## MgVO3 (Cmcm, orthorhombic), -3% biaxial strain parallel to (010), zero out-of-plane strain
OFR2 results
net magnetic moment: 0.20 μB per atom

## MnCo2Ga3 (P4/mmm, tetragonal), under 4 GPa pressure
DFT (PBEsol) results
net magnetic moment: 0.38 μB per atom

## MnCuPt6 (I4/mmm, tetragonal)
DFT (PBEsol) results
net magnetic moment: 0.00 μB per atom

## Mn6BGe2 (P-62m, hexagonal), +1.5% [11-20] uniaxial strain
TM results
net magnetic moment: 1.91 μB per atom

## Ta2CrGe3C6 (P3m1)
PBEsol+SOC results
net magnetic moment: 0.16 μB per atom

## Fe2PtB2 (P4/mbm, tetragonal)
DFT-LDA results
net magnetic moment: 0.62 μB per atom

## CrPt6Tl (P4/mmm, tetragonal)
PBEsol+SOC results
net magnetic moment: 0.28 μB per atom

## MnSnGe (I4mm, tetragonal), FM configuration
DFT (r2SCAN) results
net magnetic moment: 0.90 μB per atom

## Zr2Cr2CN3 (Imm2, orthorhombic), fixed Zr2Mo2CN3 cell
r²SCAN-L results
net magnetic moment: 0.29 μB per atom

## Fe4CoNi15 (P4/mmm, tetragonal), under 12 GPa pressure
hybrid DFT (HSE06) results
net magnetic moment: 1.39 μB per atom

## V3As2 (P4/m, tetragonal)
rSCAN results
remark: doubtful
net magnetic moment: 0.53 μB per atom

## ErMg2La (Fm-3m, cubic)
DFT (PBEsol) results
net magnetic moment: 0.63 μB per atom

## Ti3Ru (Fm-3m), at 10 GPa
DFT (r2SCAN) results
net magnetic moment: 0.68 μB per atom

## Rh3Co (Pm-3m, cubic), -1.5% [110] uniaxial strain
DFT (PBEsol) results
net magnetic moment: 0.66 μB per atom

## Fe2PtNi4 (Imm2)
HISS results
net magnetic moment: 1.42 μB per atom

## Hf2FeIn (P4/mmm)
WC results
net magnetic moment: 0.16 μB per atom